Calculated properties

- monoclinic Ga3Sc2AlP3N3 (space group Cm): DFT-LDA (remark: doubtful: it includes the strain energy of another functional's geometry) mixing energy relative to Ga3Sc2AlN6 and Ga3Sc2AlP6 in the P31m structure -26.93 meV atom⁻¹